Computed values

Task: estimate the rev-vdW-DF2//r²SCAN+rVV10 result for the reaction Al* + F* + Zn(C2H5)2(g) → Al(C2H5)* + ZnF(C2H5)(g) at a top Al atom (originally bonded to 2 O and 2 F) on non-crystalline Al$_2$O$_3$ with 7.2 F atoms per square nanometre (surface area of 1.11 nm² per cell) (remark: not checked against measurements; one patch of a glass that a learned potential made; the surface is metastable, as it has a lower form).
Answer: reaction energy of ligand uptake 0.57 eV

Q: What does rev-vdW-DF2//r²SCAN+rVV10 give for the reaction AlH2* + F* + SiH4(g) → AlH3* + SiH3F(g) at a top Al atom (originally bonded to 5 F) on α-AlF3(01-12) at its fivefold site (1.92 nm² cell) (remark: not checked against measurements)?
A: The reaction energy of ligand uptake is 1.07 eV.